Calculated properties

Ru interstitial migrating along the Σ3 (111)[1-10] symmetric tilt boundary of a bicrystal of CsCl-type RuAl; r2SCAN (remark: not checked against measurements); defect segregation energy with respect to bulk RuAl (negative = bound): -3.92 eV
diffusion of the Ru vacancy along the coincidence interface of RuAl(110) with Si-terminated 3C-SiC(111), matched at 13:20 surface cells, rotated by 16.1°, SiC strained by 0.8% and -1.3%; PBEsol (remark: the same calculation in r2SCAN missed its lab check; an idealized interface); defect segregation energy with respect to bulk RuAl (negative = bound): -0.92 eV
diffusion of the Al vacancy along the coincidence interface of RuAl(110) with Ta-terminated WC-type TaN(0001), commensurate 6:10 interface supercell, rotated 24.7°, TaN strained 1.6%/-0.5%; PBEsol (remark: the same calculation in r2SCAN missed its lab check; an idealized interface; not relaxed in its magnetic state); defect segregation energy with respect to bulk RuAl (negative = bound): -1.15 eV
diffusion of the Ru vacancy along the coincidence interface of RuAl(110) with Ti(0001), 10:18 coincidence cell, rotation angle 5.3°, Ti strained by -2.2% and -4.2%; RPBE (remark: the same calculation in r2SCAN missed its lab check; an idealized interface); defect segregation energy with respect to bulk RuAl (negative = bound): -0.15 eV
diffusion of the Al self-interstitial along the coincidence interface of RuAl(110) with Ti-terminated TiN(111), commensurate 13:21 interface supercell, rotated 11.3°, TiN strained 1.7%/-1.2%; RPBE (remark: the same calculation in r2SCAN missed its lab check; an idealized interface; the defect's lowest form includes an antisite, and might come apart); defect segregation energy with respect to bulk RuAl (negative = bound): -1.67 eV